DFT results

In-Ga-O in the amorphous phase (In:Ga at. ratio 1:1), O atom (neighbours Ga at 1.86 Å (which has 5 O), Ga at 1.86 Å (4 O), In at 2.26 Å (6 O), In at 2.53 Å (7 O)), defect-free, quenched sample 4, 1 eV broadening, energy scale calibrated to ZnO's measured peak by r²SCAN with half a core hole (remark: such values missed their lab check; a learned potential made the glass) => photon energy at which the O K-edge absorption cross section first reaches 0.25 Mb 532.50 eV, O K-edge XAS centroid (528–548 eV) 539.08 eV, O K-edge XAS peak position (1st of 4 peaks) 535.0 eV, absorption peak position E_peak at the O K edge (peak 2 of 4) 537.3 eV, hν at O K-edge XAS peak 3 of 4 541.2 eV, photon energy of the 4th of 4 absorption maxima at the oxygen K edge 546.7 eV
C₂H₆* → C₂H₅* + H* on the Si-terminated tetragonal MoSi₂(112) surface by RPBE//rev-vdW-DF2 (remark: not checked against measurements) => ΔE_rxn (species adsorbed separately) -0.65 eV
HfZrO₄ (HZO) (space group Pc), interstitial hydrogen atom paired with a titanium-for-hafnium substitution, polar orthorhombic phase, Hf and Zr in alternate (001) planes, charge +1, C1 symmetry, local vibrational mode: the highest of 2, mainly a stretch of O-H by RPBE at r²SCAN's lattice => harmonic wavenumber 3537 cm^-1
Ga₂O₃ in the amorphous state, Ga atom (neighbours O at 1.87, 1.87 and 1.92 Å; H at 1.56 Å; nearest metal Ga at 2.85 Å; 1.56 Å from the defect) at an O vacancy holding one H (charge -1; as H on metal; the missing O was bonded to 3 Ga; nearest metals Ga at 1.5 Å, Ga at 1.7 Å, Ga at 2.2 Å, Ga at 2.9 Å and Ga at 3.4 Å) by LAK on r²SCAN geometries (remark: such values missed their lab check; a learned potential made the glass; metals trap two of the electrons, and in HSE06 such forms are almost never as stable as charge +1; includes a lasting rearrangement of the glass) => ⁷¹Ga quadrupolar coupling constant C_Q -22.2 MHz, quadrupolar asymmetry 0.49